Calculated properties

| Compound | Symmetry | Functional | Result |
|---|---|---|---|
| Ti6ZnSn | Pm-3 | DFT (r2SCAN) | theoretical density 5.73 g/cm^3; energy above the convex hull of competing phases 35 meV per atom; E_coh 4.31 eV per atom; DOS(E_F) 1.06 per eV per atom |
| Li2SnCl6 | P-31m | r2SCAN+rVV10 | theoretical E_gap 2.6 eV |
| GdCoGa5 | P4/mmm | PBEsol+DMFT at 600 K with a fixed double counting, paramagnetic | charge gap of the paramagnetic DMFT solution 0.0 eV; correlation-induced mass enhancement calculated with DMFT 1.12; Sommerfeld constant per formula unit calculated within DMFT 4.8 mJ/(mol K²); largest instantaneous local magnetic moment along one axis from DMFT 1.37 Bohr magnetons; largest dynamically screened local magnetic moment along a single axis in the paramagnetic phase (DMFT) 0.08 Bohr magnetons |
| Nb3B2(301) surface | P4/mbm | DFT (r2SCAN) | surface energy per unit area 3.2 J m-2 |